Calculated properties

With r2SCAN, we obtain for a freestanding [100]-oriented nanowire, 1.15 nm in diameter, of cubic OsSi (Pm-3m, cubic) (24 atoms per repeat, as Os12Si12) a broken-bond fraction of the ideal bulk-truncated structure (bulk bonds ≤ 3.05 Å) of 22 % and a ratio of undercoordinated to total atoms Nuc/N_tot for the ideal bulk truncation of 67 %.